Crystal  Case  Method  Remark  Result
short-circuited RuO₂(100)/Pca2_1-Hf₀.₅Zr₀.₅O₂(001)/RuO₂(100) heterostructure with each electrode terminated by its O plane  8 cation planes thick, ordered alloy, rutile RuO2 strained to fit the film, abrupt single-domain model, polarization counted from cubic fluorite, with 1/2 O added for each outermost cation at its top interface, at the bottom electrode  r2SCAN+rVV10  this method missed its lab check; sensitive to spin; includes any change in the interface's bonding  switching-induced shift of the electron injection barrier (P away from minus toward the electrode) 1.40 eV; effective screening length λ 0.146 Å
amorphous Ga-Zn oxide (Ga:Zn = 5:1)  O atom (neighbours Ga at 1.85 Å (which has 5 O), Ga at 1.87 Å (4 O), Ga at 2.02 Å (5 O); 1.45 Å from the defect) at an O vacancy (charge +2; the missing O was bonded to 3 Ga; nearest metals Ga at 1.8 Å, Ga at 2.0 Å, Ga at 2.4 Å, Ga at 3.2 Å and Ga at 3.2 Å)  DFT-r2SCAN  such values missed their lab check; a learned potential made the glass  oxygen-17 quadrupolar coupling C_Q 5.90 MHz; asymmetry ηQ of the quadrupole coupling tensor 0.17